formula & space group & case & functional & result \\
\hline
BaAg₄Te₃ & Cmcm & wavelength: 850, thickness: 1500, diameter: 30, bias: 3, gap: HSE06, bands: hse06 & a photodiode's simulation (drift-diffusion, with HSE06's gap and carriers and r²SCAN+rVV10's spectrum) & photodetector bandwidth 14.969 GHz; photodiode quantum efficiency (QE) at 850 nm 100 %; product of 3 dB bandwidth and QE 14.96 GHz; saturation current density J_sat 1649.0 A/cm² \\
Mg₃IrO₆ & R3̄ & - & r²SCAN, with HSE06's ε∞ & highest zone-centre vibrational frequency including the LO shift 786 cm⁻¹; Δn(0) 0.557 \\
CaAl₂As₂ & R3̄m & - & DFT (r2SCAN) & magnetic moment 0.0 μB/atom \\
KAlTe₂ & I4/mcm & - & AMSET without the carriers' screening of phonons (r²SCAN's bands fitted to HSE06's, with spin-orbit coupling) & electron mobility at 600 K (AMSET) 31 cm²/Vs; AMSET power factor at 600 K and optimal electron doping 4.7 μW/(cm K²); Seebeck coefficient calculated with AMSET at 600 K and an electron concentration of 10¹⁹ cm⁻³ -265 μV/K; maximum n-type thermoelectric figure of merit at 600 K for an assumed κ_L 0.22; electron mobility μ_e at 600 K along the second-highest-mobility axis (AMSET) 29 cm²/Vs; inverse electron lifetime due to polar phonons in the impurity-free crystal at 600 K 156.8 per ps \\
CaSc₂Te₄ & C2/m & - & DFT (r2SCAN) & formation energy per atom -1.6 eV atom⁻¹ \\
FeSi-type OsSi & P213 & - & DFT (r2SCAN) & bulk elastic modulus 224 GPa \\
sodium orthoantimonate & P2/c & - & DFT (r2SCAN) & bulk elastic modulus 78 GPa \\
BeZnSi₂As₄ & I4̄ & temperature: 300, grain: 20 & DFT (PBEsol) & largest eigenvalue of the κ_l tensor at 300 K (Peierls–Boltzmann equation, DFT-PBEsol) 36.56 W m-1 K-1; PBEsol-BTE mean phonon thermal conductivity at 300 K neglecting phonon-isotope scattering 36.71 W m-1 K-1; relative contribution of four-phonon processes to the scattering of heat-carrying modes at 300 K, from the Boltzmann transport equation with the PBEsol functional 10.1 %; phonon mean free path at 50% cumulative lattice thermal conductivity at 300 K (BTE, PBEsol) 382.7 nm; lattice thermal conductivity along the a axis at 300 K from the Boltzmann transport equation with the PBEsol functional 36.56 W m-1 K-1; κ_ph,b (300 K, PBEsol BTE) 36.56 W m-1 K-1 \\